Calculated properties

We ran rev-vdW-DF2 on the Ir(111) surface step CH3CH2OH(a) → CH3CH2O(a) + H(a) (1.9 MeCp/nm² preadsorbed) (1.61 nm² cell) (remark: not checked against measurements) and found that its reaction energy (each species adsorbed separately) is 0.11 eV.
We ran RPBE//rev-vdW-DF2 on the reaction Ni(acac)2* + H* → Ni(acac)* + Hacac* on Ni/Si-terminated NiSi(010) (axes b < a < c) (Hacac: acetylacetone (enol), acac: acetylacetonate) (remark: this method puts whole depositions too far uphill; may include a sideways shift of the top layer, which this method favours) and found that its reaction energy (each species adsorbed separately) is 0.55 eV.
When the reaction O-H* + Ga(NMe2)3 → O-Ga(NMe2)2* + HNMe2 (first ligand exchange) on hydroxylated In2O3 (bixbyite) (111), 3.4 bridging OH/nm^2 (1.78 nm² cell) is calculated with rev-vdW-DF2//r2SCAN+rVV10 (remark: not checked against measurements; the path is probably at a poor site), the reaction energy (from the separated reactants to the separated products) is -1.69 eV and the reaction energy (from the separated reactants to the adsorbed products, before desorption) is -1.66 eV.
When the etch step (*Si)2(*SiH)SiH + Br(g) → (*Si)2(*SiH)Si• + HBr(g) (Br• taking H) on Si(100)-(2×1), with one H on each dimer atom (1.18 nm² cell) is calculated with HSE06-D3(BJ)//r2SCAN+rVV10 (remark: not checked against measurements; without the halogen atom's spin-orbit coupling), the reaction energy (from the separated reactants to the separated products) is -0.51 eV.